{"formula": "MgLaCoAl₂", "sg": "P4/mmm", "case": "substitutional nickel impurity at the cobalt site (Ni_Co), 1 in 8", "xc": "GGA-PBEsol", "average DOS within approximately ±0.4 eV of the Fermi level [states/eV per atom]": 0.438}
{"formula": "Tl₂CuNiF₆", "sg": "P4/mmm", "xc": "LDA", "remark": "not the ground state", "average DOS within approximately ±0.4 eV of the Fermi level [states/eV per atom]": 0.528, "spin polarisation of the electronic states near the Fermi level [%]": -35.69, "highest spin moment of any atom [μ_B]": 1.548}
{"formula": "Ba₃TaSn₂O₉", "sg": "P4/mmm", "case": "neutral barium-site vacancy (V_Ba) (site 1 of 2), 30-atom cell", "xc": "r²SCAN", "average DOS within approximately ±0.4 eV of the Fermi level [states/eV per atom]": 0.000}
{"formula": "ZrNi₂P₂", "sg": "I4/mmm", "xc": "GGA-PBEsol", "average DOS within approximately ±0.4 eV of the Fermi level [states/eV per atom]": 0.381}
{"formula": "Ca2Rh4InGa3", "sg": "P-4m2", "case": "neutral In-on-Rh antisite (site 1 of 3), 30-atom cell", "xc": "r2SCAN+SOC", "average DOS within approximately ±0.4 eV of the Fermi level [states/eV per atom]": 0.429}
{"formula": "Ba₂SnPbRh₂Ge₄", "sg": "Amm2", "xc": "rev-vdW-DF2", "average DOS within approximately ±0.4 eV of the Fermi level [states/eV per atom]": 0.439}
{"formula": "Ru₂Cu₇Al₃", "sg": "P3m1", "xc": "optB88-vdW", "average DOS within approximately ±0.4 eV of the Fermi level [states/eV per atom]": 0.482}
{"formula": "Ti₂Ir₂Au", "sg": "P4/mbm", "xc": "GGA-PBEsol", "average DOS within approximately ±0.4 eV of the Fermi level [states/eV per atom]": 0.605}